{"compound": "GaAsO₄ (gallium arsenate)", "space_group": "I4₁md", "method": "r²SCAN", "absolute value of the nuclear quadrupole coupling constant of arsenic [MHz]": 87.3, "position of the highest-frequency peak in the arsenic NQR spectrum [MHz]": 43.7}
{"compound": "Rb₂NiIO₆", "space_group": "C2/m", "method": "r²SCAN", "absolute value of the nuclear quadrupole coupling constant of nickel [MHz]": 26.2, "position of the highest-frequency peak in the nickel NQR spectrum [MHz]": 13.3, "electric field gradient Vzz at I [×10²¹ V/m²]": -9.56, "EFG asymmetry (I)": 0.02, "absolute value of the nuclear quadrupole coupling constant of iodine [MHz]": 159, "position of the highest-frequency peak in the iodine NQR spectrum [MHz]": 47.7}
{"compound": "TiNbGe", "space_group": "P6̄2m", "method": "r²SCAN", "absolute value of the nuclear quadrupole coupling constant of niobium [MHz]": 29.7, "position of the highest-frequency peak in the niobium NQR spectrum [MHz]": 4.59}
{"compound": "Rb₃LaSc₂Te₆", "space_group": "C2/m", "method": "r2SCAN+rVV10", "absolute value of the nuclear quadrupole coupling constant of scandium [MHz]": 0.537, "position of the highest-frequency peak in the scandium NQR spectrum [MHz]": 0.115}
{"compound": "HfTi₂Ir₃", "space_group": "P4/mmm", "method": "r²SCAN", "absolute value of the nuclear quadrupole coupling constant of titanium [MHz]": 5.76, "position of the highest-frequency peak in the titanium NQR spectrum [MHz]": 1.23}
{"compound": "NiCr₂Te₆", "space_group": "P3̄1m", "method": "r2SCAN+rVV10", "absolute value of the nuclear quadrupole coupling constant of chromium [MHz]": 3.27, "position of the highest-frequency peak in the chromium NQR spectrum [MHz]": 1.63, "electric field gradient Vzz at Te [×10²¹ V/m²]": 25.3, "EFG asymmetry (Te)": 0.09}
{"compound": "TaVGeC", "space_group": "P6₃mc", "method": "r²SCAN", "absolute value of the nuclear quadrupole coupling constant of vanadium [MHz]": 0.218, "position of the highest-frequency peak in the vanadium NQR spectrum [MHz]": 0.047, "electric field gradient Vzz at Ge [×10²¹ V/m²]": -14.1, "EFG asymmetry (Ge)": 0.00, "absolute value of the nuclear quadrupole coupling constant of germanium [MHz]": 66.6, "position of the highest-frequency peak in the germanium NQR spectrum [MHz]": 11.1}
{"compound": "MgIrZnSi", "space_group": "P6₃mc", "method": "r²SCAN", "absolute value of the nuclear quadrupole coupling constant of zinc [MHz]": 6.24, "position of the highest-frequency peak in the zinc NQR spectrum [MHz]": 1.87, "electric field gradient Vzz at Si [×10²¹ V/m²]": 7.42, "EFG asymmetry (Si)": 0.00}
{"compound": "Ti₂IrPtCu₂In₂", "space_group": "P4̄m2", "method": "r²SCAN", "absolute value of the nuclear quadrupole coupling constant of indium [MHz]": 27.1, "position of the highest-frequency peak in the indium NQR spectrum [MHz]": 4.18}
{"compound": "Cs₂SrP₂O₇", "space_group": "C2/c", "method": "r²SCAN", "absolute value of the nuclear quadrupole coupling constant of strontium [MHz]": 32.5, "position of the highest-frequency peak in the strontium NQR spectrum [MHz]": 5.36, "electric field gradient Vzz at P [×10²¹ V/m²]": 6.67, "EFG asymmetry (P)": 0.06}
{"compound": "ZnTi(SO₄)₃", "space_group": "R3c", "method": "r²SCAN", "absolute value of the nuclear quadrupole coupling constant of titanium [MHz]": 3.57, "position of the highest-frequency peak in the titanium NQR spectrum [MHz]": 0.765, "electric field gradient Vzz at S [×10²¹ V/m²]": -3.83, "EFG asymmetry (S)": 0.33, "absolute value of the nuclear quadrupole coupling constant of sulfur [MHz]": 6.43, "position of the highest-frequency peak in the sulfur NQR spectrum [MHz]": 3.27}
{"compound": "RbNbSe3", "space_group": "Cmc21", "method": "r2SCAN+rVV10", "absolute value of the nuclear quadrupole coupling constant of niobium [MHz]": 53.7, "position of the highest-frequency peak in the niobium NQR spectrum [MHz]": 8.92}
{"compound": "Ca₂GdRuO₆", "space_group": "Pc", "method": "r²SCAN", "absolute value of the nuclear quadrupole coupling constant of ruthenium [MHz]": 26.5, "position of the highest-frequency peak in the ruthenium NQR spectrum [MHz]": 7.58}
{"compound": "C₁₄H₁₄Cl₂N₂OZn", "space_group": "P1̄", "method": "r2SCAN+rVV10", "absolute value of the nuclear quadrupole coupling constant of oxygen [MHz]": 10.1, "position of the highest-frequency peak in the oxygen NQR spectrum [MHz]": 2.87}
{"compound": "BaTaTeO6", "space_group": "P-31c", "method": "r²SCAN", "absolute value of the nuclear quadrupole coupling constant of oxygen [MHz]": 4.73, "position of the highest-frequency peak in the oxygen NQR spectrum [MHz]": 1.41}
{"compound": "TlRaIO₆", "space_group": "P312", "method": "r²SCAN", "absolute value of the nuclear quadrupole coupling constant of iodine [MHz]": 21.7, "position of the highest-frequency peak in the iodine NQR spectrum [MHz]": 6.52, "electric field gradient Vzz at O [×10²¹ V/m²]": 13.8, "EFG asymmetry (O)": 0.50, "absolute value of the nuclear quadrupole coupling constant of oxygen [MHz]": 8.56, "position of the highest-frequency peak in the oxygen NQR spectrum [MHz]": 2.46}
{"compound": "C₈H₆BrN₃S", "space_group": "P2₁/c", "method": "r2SCAN+rVV10", "absolute value of the nuclear quadrupole coupling constant of bromine [MHz]": 550, "position of the highest-frequency peak in the bromine NQR spectrum [MHz]": 275}
{"compound": "MnPt₆Sb", "space_group": "P4/mmm", "method": "r²SCAN", "absolute value of the nuclear quadrupole coupling constant of antimony [MHz]": 33.9, "position of the highest-frequency peak in the antimony NQR spectrum [MHz]": 10.2}
{"compound": "VAs (vanadium arsenide)", "space_group": "P6̄m2", "method": "r²SCAN", "absolute value of the nuclear quadrupole coupling constant of arsenic [MHz]": 26.0, "position of the highest-frequency peak in the arsenic NQR spectrum [MHz]": 13.0}
{"compound": "ThCr2Si2-type ScCo₂Si₂", "method": "r²SCAN", "absolute value of the nuclear quadrupole coupling constant of cobalt [MHz]": 16.8, "position of the highest-frequency peak in the cobalt NQR spectrum [MHz]": 3.60, "electric field gradient Vzz at Si [×10²¹ V/m²]": 1.06, "EFG asymmetry (Si)": 0.00}
{"compound": "Ba₃In₂Ga₂", "space_group": "Immm", "method": "r²SCAN", "absolute value of the nuclear quadrupole coupling constant of gallium [MHz]": 20.6, "position of the highest-frequency peak in the gallium NQR spectrum [MHz]": 10.8}
{"compound": "In₂NpSbO₈", "space_group": "Cmmm", "method": "r²SCAN", "absolute value of the nuclear quadrupole coupling constant of antimony [MHz]": 114, "position of the highest-frequency peak in the antimony NQR spectrum [MHz]": 31.8}
{"compound": "CsAlVF6", "space_group": "Imma", "method": "r2SCAN+U", "absolute value of the nuclear quadrupole coupling constant of aluminum [MHz]": 4.84, "position of the highest-frequency peak in the aluminum NQR spectrum [MHz]": 1.45, "electric field gradient Vzz at V [×10²¹ V/m²]": -2.39, "EFG asymmetry (V)": 0.27, "absolute value of the nuclear quadrupole coupling constant of vanadium [MHz]": 3.00, "position of the highest-frequency peak in the vanadium NQR spectrum [MHz]": 0.638}
{"compound": "K₂NaSnAs₂", "space_group": "Ibam", "method": "r2SCAN+rVV10", "absolute value of the nuclear quadrupole coupling constant of arsenic [MHz]": 129, "position of the highest-frequency peak in the arsenic NQR spectrum [MHz]": 71.8}
{"compound": "Mn2MoAl", "space_group": "P4/mmm", "method": "r²SCAN", "absolute value of the nuclear quadrupole coupling constant of molybdenum [MHz]": 2.03, "position of the highest-frequency peak in the molybdenum NQR spectrum [MHz]": 0.609, "electric field gradient Vzz at Al [×10²¹ V/m²]": -1.86, "EFG asymmetry (Al)": 0.00, "absolute value of the nuclear quadrupole coupling constant of aluminum [MHz]": 6.58, "position of the highest-frequency peak in the aluminum NQR spectrum [MHz]": 1.97}
{"compound": "SrLa₂YRu", "space_group": "P4/mmm", "method": "r²SCAN", "absolute value of the nuclear quadrupole coupling constant of lanthanum [MHz]": 12.2, "position of the highest-frequency peak in the lanthanum NQR spectrum [MHz]": 2.57, "electric field gradient Vzz at Y [×10²¹ V/m²]": -12.0, "EFG asymmetry (Y)": 0.00, "electric field gradient Vzz at Ru [×10²¹ V/m²]": -3.97, "EFG asymmetry (Ru)": 0.00}
{"compound": "CuHg₂GaSe₄", "space_group": "I4̄2m", "method": "r2SCAN+rVV10", "absolute value of the nuclear quadrupole coupling constant of gallium [MHz]": 6.09, "position of the highest-frequency peak in the gallium NQR spectrum [MHz]": 3.05, "electric field gradient Vzz at Se [×10²¹ V/m²]": 11.4, "EFG asymmetry (Se)": 0.53}
{"compound": "MgMnInS₄", "space_group": "Imma", "method": "r²SCAN", "absolute value of the nuclear quadrupole coupling constant of manganese [MHz]": 8.43, "position of the highest-frequency peak in the manganese NQR spectrum [MHz]": 2.42, "electric field gradient Vzz at In [×10²¹ V/m²]": -2.79, "EFG asymmetry (In)": 0.22, "absolute value of the nuclear quadrupole coupling constant of indium [MHz]": 52.1, "position of the highest-frequency peak in the indium NQR spectrum [MHz]": 8.65}
{"compound": "Mg₂In₂S₅", "space_group": "P3̄m1", "method": "r2SCAN+rVV10", "absolute value of the nuclear quadrupole coupling constant of indium [MHz]": 210, "position of the highest-frequency peak in the indium NQR spectrum [MHz]": 35.1}
{"compound": "ZnNiGaO₄", "space_group": "C2/c", "method": "r2SCAN+U", "absolute value of the nuclear quadrupole coupling constant of nickel [MHz]": 21.0, "position of the highest-frequency peak in the nickel NQR spectrum [MHz]": 10.5, "electric field gradient Vzz at Ga [×10²¹ V/m²]": -3.75, "EFG asymmetry (Ga)": 0.50, "absolute value of the nuclear quadrupole coupling constant of gallium [MHz]": 15.5, "position of the highest-frequency peak in the gallium NQR spectrum [MHz]": 8.07}
{"compound": "MgCrTeO₆", "space_group": "P3̄1c", "method": "r²SCAN", "absolute value of the nuclear quadrupole coupling constant of chromium [MHz]": 13.8, "position of the highest-frequency peak in the chromium NQR spectrum [MHz]": 6.92, "electric field gradient Vzz at Te [×10²¹ V/m²]": 0.41, "EFG asymmetry (Te)": 0.00, "electric field gradient Vzz at O [×10²¹ V/m²]": 11.5, "EFG asymmetry (O)": 0.35}
{"compound": "CsMgNpF6", "space_group": "Imma", "method": "r2SCAN+U", "absolute value of the nuclear quadrupole coupling constant of magnesium [MHz]": 7.61, "position of the highest-frequency peak in the magnesium NQR spectrum [MHz]": 2.26}